Computed values

At the PBEsol level, niobium phosphide (P-6m2, No. 187) shows a N(E) within ~0.2 eV of EF of 0.268 states/eV per atom.

According to r²SCAN, lead tellurite (P21/m, No. 11) (-1% uniaxial strain along [010]) has a direction-averaged hole mass mh (harmonic mean) of 1.715 m0, a strain energy per atom of 0.452 meV per atom and a longitudinal stress in uniaxial tension (+) or compression (−) of -0.730 GPa.